DFT results

transition-state theory on r2SCAN+rVV10 gives the reaction N-SiCl3* + NH3 → N-SiCl2(NH2)* + HCl (co-reactant's ligand exchange; following N-H* + SiCl4 → N-SiCl3* + HCl; the grafted Si is bonded to one NH of the surface) on β-Si$_{3}$N$_{4}$(0001), surface coverage 6.0 NH$_{2}$ nm⁻² and 6.0 NH nm⁻² (surface cell area 1.50 nm²) (remark: this method missed its lab check on barriers; the products lie above the transition state) a log₁₀ of the first-order rate constant for reaction from the adsorbed state, in s⁻¹, at 300 °C of 9.7 and a log₁₀ of the first-order rate constant for reaction from the adsorbed state, in s⁻¹, at 400 °C of 10.2. transition-state theory on r2SCAN+rVV10 gives the etch step (*Si)2(*SiCl)SiCl + H2O(g) + H2O(g) → (*Si)2(*SiCl)Si(OH) + HCl(g) + H2O(g) (H2O replacing Cl, with a second H2O as the proton's relay) on Cl-Si(100) surface (2×1, 1 Cl on each dimer atom) (1.18 nm² supercell) (remark: this method missed its lab check on barriers; the products lie above the transition state) a base-10 logarithm of the first-order rate constant in s⁻¹ for reaction of the adsorbed reactant at 25 °C of 10.8, a base-10 logarithm of the first-order rate constant in s⁻¹ for reaction of the adsorbed reactant at 250 °C of 11.4 and a base-10 logarithm of the first-order rate constant in s⁻¹ for reaction of the adsorbed reactant at 600 °C of 11.8. transition-state theory on RPBE//r2SCAN+rVV10 gives the reaction H* + H* → H2(g) (recombinative desorption) at two neighbouring rebonded atoms at a step's foot (Si-H and Ge-H) on otherwise clean Si(001)-2×1 with rebonded SB steps (4.73 nm² cell) (remark: r2SCAN+rVV10 missed its lab check on barriers; a structure isn't fully relaxed; the steps were kept buckled, though a level form with spins is lower in some methods) a log k (base 10, s⁻¹), 400 °C of 1.6, a log k (base 10, s⁻¹), 600 °C of 4.3, a log k (base 10, s⁻¹), 800 °C of 6.1 and a log k (base 10, s⁻¹), 1000 °C of 7.3. transition-state theory on rev-vdW-DF2//r2SCAN+rVV10 predicts that the reaction O-Hf(NEtMe)3* + N2H4 → O-Hf(NEtMe)2(NHNH2)* + HNEtMe (co-reactant's ligand exchange; following O-H* + Hf(NEtMe)4 → O-Hf(NEtMe)3* + HNEtMe; the grafted Hf is bonded to one O and one OH of the surface) on α-cristobalite SiO$_{2}$(101) with 4.9 single Si-OH groups per nm² (surface cell area 1.63 nm²) (remark: r2SCAN+rVV10 missed its lab check on barriers; a barrierless path may exist; a higher saddle may lie on the way; a lower path may exist) has a log₁₀ of the first-order rate constant for reaction from the adsorbed state, in s⁻¹, at 400 °C of 4.2. transition-state theory on HSE06-D3(BJ)//r2SCAN+rVV10 gives the ligand transfer F* + AlCl(CH3)2 → Cl* + AlF(CH3)2, which hands Cl to a top Zn atom (originally bonded to 4 F and 1 O; already with 1 Cl in place of as many F) on fluorinated w-ZnO(10$\bar{1}$0) (11.9 F/nm²) (surface unit cell of 1.34 nm²) (remark: r2SCAN+rVV10 missed its lab check on barriers; a higher saddle may lie on the way; a lower path may exist; the products lie above the transition state; the surface is metastable, as it has a lower form) a log10 of the first-order rate constant in s⁻¹ for reaction of the adsorbed reactant at 150 °C of 10.7, a log10 of the first-order rate constant in s⁻¹ for reaction of the adsorbed reactant at 250 °C of 11.0 and a log10 of the first-order rate constant in s⁻¹ for reaction of the adsorbed reactant at 350 °C of 11.3. transition-state theory on r2SCAN+rVV10 predicts that the ligand transfer F* + HCl → Cl* + HF, which hands Cl to a top In atom (originally bonded to 6 F) on InF3(01-12) (1.17 nm² cell) (remark: this method missed its lab check on barriers) has a log10 of the first-order rate constant in s⁻¹ for reaction of the adsorbed reactant at 150 °C of 11.6, a log10 of the first-order rate constant in s⁻¹ for reaction of the adsorbed reactant at 250 °C of 11.8 and a log10 of the first-order rate constant in s⁻¹ for reaction of the adsorbed reactant at 350 °C of 11.9. transition-state theory on RPBE//r2SCAN+rVV10 predicts that the reaction NH2* → NH* + H* (ligand's decomposition on a metal; following NH3 → NH2* + H) on bare Ru(0001) (1.01 nm² cell) has a log k (base 10, s⁻¹), 100 °C of 4.3, a log k (base 10, s⁻¹), 200 °C of 6.1, a log k (base 10, s⁻¹), 300 °C of 7.3 and a log k (base 10, s⁻¹), 400 °C of 8.1. transition-state theory on rev-vdW-DF2//r2SCAN+rVV10 gives the reaction O-H* + O-AlMeCl* → (O)2AlCl* + CH4 (later ligand exchange; following O-H* + AlMe2Cl → O-AlMeCl* + CH4; the grafted Al is bonded to one O and two OH of the surface) on hydroxylated α-Al2O3(0001), with 15.3 bridging OH per nm² (1.37 nm² cell) (remark: r2SCAN+rVV10 missed its lab check on barriers) a log k (base 10, s⁻¹), 100 °C of 6.7, a log k (base 10, s⁻¹), 200 °C of 8.0, a log k (base 10, s⁻¹), 300 °C of 8.8 and a log k (base 10, s⁻¹), 400 °C of 9.4.